Y9C (space group R-3m); r2SCAN meta-GGA; average volume per atom 30.7 Å3/atom
Cu₂As₂O₇ (space group No. 43); r²SCAN+U+rVV10; formation energy -1.20 eV per atom
Mg₃B₂Te₆ (space group No. 167); r2SCAN meta-GGA; total magnetic moment per atom 0.00 μB/atom
CrCoIrPdPtZn₃ (space group No. 129); r2SCAN meta-GGA; highest magnetic moment on any atom 2.36 μ_B; saturation magnetic polarisation Js 0.00 T; modulus of the electron spin polarization P(EF) 0.00 %; FM stabilisation energy against the most favourable competing order -31 meV per magnetic atom
BaV₃Rh₅ (space group No. 12); r2SCAN meta-GGA; highest magnetic moment on any atom 1.19 μ_B; saturation magnetic polarisation Js 0.00 T; modulus of the electron spin polarization P(EF) 0.00 %
AlSiCN (space group No. 156), (10-10) surface; r2SCAN meta-GGA (remark: may be polar); surface energy γ 2.79 J/m2
AgF₂ (space group No. 64); r2SCAN meta-GGA; modulus of rigidity 20 GPa; modulus of elasticity in tension 54 GPa
MnV₅Te₆ (space group No. 162); r²SCAN+rVV10; average volume per atom 22.9 Å3/atom
VPt₂Al₃ (space group No. 164); r2SCAN meta-GGA; density ρ 9.32 g/cm³; energy relative to competing phases 31 meV atom⁻¹; cohesion energy 5.37 eV per atom; density of states at the Fermi level 0.37 per eV per atom
Ni3In2O6 (space group C2/m); r2SCAN meta-GGA; computed E_gap 1.53 eV
CoRhBi3 (space group Cmmm); DFT-LDA; total magnetic moment per atom 0.00 μB/atom
Hg2Te (space group P3m1); r²SCAN+rVV10; average volume per atom 31.7 Å3/atom
SbSiSe₄ (space group No. 2); r²SCAN+rVV10; computed lowest direct bandgap 1.39 eV
LiO3 (space group Cmcm); r²SCAN+rVV10; density ρ 2.41 g/cm³; energy relative to competing phases 143 meV atom⁻¹; cohesion energy 3.19 eV per atom
FeSc₂TaS₆ (space group No. 156); r²SCAN+rVV10; density ρ 4.26 g/cm³; energy relative to competing phases 81 meV atom⁻¹; cohesion energy 5.53 eV per atom; density of states at the Fermi level 0.38 per eV per atom
half-Heusler LiInSn, (310) surface; r²SCAN+rVV10; work function Φ 4.08 eV